Crystal  Symmetry  Case  Theory  Remark  Residual electrical resistivity [uOhm cm]  Residual resistivity per unit defect concentration [μΩ cm per % of sites]
WC  P-6m2  randomly placed C vacancies, 2.9 per 100 lattice sites, or 6% of the C sites, atoms at rest, averaged over directions  r2SCAN + Kubo-Greenwood on PBEsol geometries  not checked against measurements; over 15% unsure, as the sampled cells differ; the extrapolation to zero broadening is over 20% unsure  54.6  19
TaSi2  P6_222  randomly distributed Si_Ta substitutional defects, 3.2 per 100 lattice sites, or 10% of the Ta sites, atoms at rest, averaged over directions  PBEsol + Kubo-Greenwood  not checked against measurements; many defects may have changed form on relaxing  145  46
Al3Sc  Pm-3m  H atoms randomly occupying interstitial sites, 5.8 per 100 lattice sites, begun on the site that a learned potential chose, atoms at rest, averaged over directions  r2SCAN + Kubo-Greenwood on PBEsol geometries  not checked against measurements; the interstitials may not be on their most stable site; another site could change it twofold or more  22.4  3.9
TiSi2  Cmcm  randomly placed Ti atoms on Si sites, 12.1 per 100 lattice sites, or 18% of the Si sites, atoms at rest, averaged over directions  PBEsol + Kubo-Greenwood  not checked against measurements; a cell changed shape, which a film might not allow  192  16